{"compound": "molybdenum(IV) telluride", "space_group": "P2₁/m", "system": "neutral missing Te atom (site 1 of 4), supercell of 24 atoms", "method": "PBE+D3(BJ)", "DOS within ~0.4 eV of E_F [states/eV per atom]": 0.447}
{"compound": "Hf₂S₅SeZr", "space_group": "P3m1", "system": "Sb at the Se position, 1 out of 4", "method": "LDA", "remark": "doubtful: it includes the strain energy of another functional's geometry", "substitution energy [eV]": 2.3}
{"compound": "ordered Sb₂S₀.₅Se₀.₅Te₂", "system": "sheet", "method": "LDA", "remark": "doubtful", "ionization potential [eV]": 5.7}
{"compound": "rocksalt lead monotelluride", "system": "(110) surface, t_film = 11.5 Å", "method": "HSE06", "calculated band-gap energy [eV]": 0.5, "experimental value": "bulk PbTe (NaCl type, Fm-3m): band gap = 0.29 eV (at L)"}
{"compound": "Al₂Cl₃Ga₂P₃", "system": "(100) film, thickness ≈ 10 Å, indices referred to the ordered cell, N substituted for the outermost P", "method": "HSE06@PBE", "calculated direct band gap [eV]": 3.043}
{"compound": "ε-iron monosilicide", "space_group": "P2₁3", "system": "(001) surface, t_film = 6.6 Å", "method": "r²SCAN", "electron work function [eV]": 4.4}
{"compound": "Bi₃In₃SbTl", "space_group": "Amm2", "method": "PBE", "DOS within ~0.4 eV of E_F [states/eV per atom]": 0.418}
{"compound": "rubidium hexafluoronickelate(IV)", "space_group": "Fm-3m", "system": "O at the F position, O doping level: 16.7%", "method": "PBEsol", "unit-cell parameter a [Å]": 8.404, "average distance from the dopant atom to the nearest neighboring atom [Å]": 1.729, "change in average atomic volume [%]": -0.235}
{"compound": "Ta₅V", "space_group": "P2/m", "method": "rSCAN", "DOS within ~0.4 eV of E_F [states/eV per atom]": 1.308}
{"compound": "TaTi", "space_group": "Cmmm", "method": "PET-MAD-S 1.6 (machine-learned potential)", "remark": "doubtful: it relaxed to a cell whose proportions differ from the given one's by over 8%", "atomic volume [Å³/atom]": 18}
{"compound": "NaCl-type scandium monophosphide", "system": "(110) surface, t_film = 5.6 Å", "method": "PBEsol", "surface energy σ [J/m2]": 1.8}
{"compound": "trilithium antimonide", "space_group": "Fm-3m", "system": "(110) surface, t_film = 6.9 Å", "method": "PBE", "remark": "doubtful: it includes the strain energy of another functional's geometry", "surface energy σ [J/m2]": 0.6}
{"compound": "AsBaFe₂P", "space_group": "I4mm", "system": "(100) surface, t_film = 7.7 Å", "method": "revPBE", "remark": "doubtful", "DOS within ~0.2 eV of E_F [states/eV per atom]": 1.400}
{"compound": "ordered Hf₁.₅Zr₁.₅C₂N", "space_group": "P321", "method": "PET-MAD-S 1.6 (machine-learned potential)", "atomic volume [Å³/atom]": 12}
{"compound": "B₂Co₂Y", "space_group": "I4/mmm", "system": "Fe at the Co position, 1 out of 10", "method": "PBEsol", "unit-cell parameter a [Å]": 3.524, "c-axis lattice parameter [Å]": 9.238, "average distance from the dopant site to its 4 nearest neighbors [Å]": 1.967, "change in average atomic volume [%]": 0.452}
{"compound": "COTaW", "space_group": "P3m1", "method": "PBE", "formation energy from the elements [eV atom⁻¹]": -0.5}
{"compound": "HgZn2Se3", "space_group": "Imm2", "system": "(100) surface, 6.1 Å film", "method": "HSE06@PBE", "calculated direct band gap [eV]": 2.337}
{"compound": "Ru", "space_group": "Fm-3m", "system": "(001) surface, 3.7 Å film", "method": "LDA", "electron work function [eV]": 5.1, "experimental value": "Ru (P63/mmc): work function = 5.44 eV (single crystal, (001) face)"}
{"compound": "3R-molybdenum(IV) selenide", "system": "sheet, 2L", "method": "SevenNet-l3i5+D3(BJ) (machine-learned potential)", "energy of cleavage [J/m2]": 0.6}
{"compound": "ordered In₀.₄Ga₀.₆P", "space_group": "Imm2", "system": "(100) surface, t_film = 4.0 Å", "method": "PBE+D3(BJ)", "electron affinity [eV]": 3.7}
{"compound": "ordered Ga₀.₈Al₀.₂P₀.₂As₀.₈", "space_group": "I-4m2", "system": "(100) surface, t_film = 4.0 Å", "method": "PBEsol", "electron affinity [eV]": 3.8}
{"compound": "S₄TaV", "space_group": "P-6m2", "system": "Sb at the Ta position, 1 out of 4", "method": "PBE+D3(BJ)", "DOS within ~0.4 eV of E_F [states/eV per atom]": 0.477, "spin polarization around the Fermi energy [%]": -19.01, "net magnetic moment of the simulation cell (spin only) [μB]": 3.385, "largest local magnetic moment (spin contribution) [μB]": 0.788}
{"compound": "NbP", "space_group": "I41md", "system": "neutral Nb vacancy, 36-atom cell", "method": "PBEsol", "remark": "doubtful", "calculated energy gap between occupied and unoccupied states [eV]": 0.000}
{"compound": "Cu4InAu3Sn4", "space_group": "P4mm", "system": "Pd substituting for Au (site 3 of 3), 1 in 6", "method": "PBE", "unit-cell parameter a [Å]": 4.272, "c-axis lattice parameter [Å]": 12.70, "average distance from the dopant site to its 10 nearest neighbors [Å]": 2.859, "change in average atomic volume [%]": -1.069}